DFT results

LDA gives ordered InGa0.5Al0.5S3 (space group #146) (R3 order with 88% unlike pairs) (remark: doubtful: it includes the strain energy of another functional's geometry) an energy per atom referenced to the R3-ordered phase with 25% unlike pairs of 15.16 meV atom⁻¹.